DFT results

Within DD-PBE0 on HSE06 geometries, the (Mg_Hf + Sc_Hf) complex in orthorhombic HfO₂ (space group Pca2₁, #29) (charge 0, spin 1/2, about C1 symmetry, nucleus: O with 3 Hf at 2.05 to 2.26 Å, 2.48 Å from the atom with the most spin) (remark: a lower, rearranged state exists; the electron may be partly the host's own) is found to have a ¹⁷O isotropic hyperfine coupling constant of -23.0 MHz, a uniaxial hyperfine constant b of the oxygen-17 nucleus (A∥ = a + 2b) of -23.3 MHz and a N↑ − N↓ in the atom's Voronoi cell of 0.137 electrons.
An Ir_Al center in α-Al₂O₃ (charge +3, spin 3/2, about C3 symmetry, nucleus: O with 4 Al at 1.84 to 2.03 Å, 3.49 Å from the atom with the most spin, mean of 3 alike) was studied in DD-PBE0 on HSE06 geometries, where its ¹⁷O isotropic hyperfine coupling constant equals -1.38 MHz, its uniaxial hyperfine constant b of the oxygen-17 nucleus (A∥ = a + 2b) equals -1.30 MHz, its eQV_zz/h at the ¹⁷O nucleus equals 2.11 MHz and its N↑ − N↓ in the atom's Voronoi cell equals 0.017 electrons.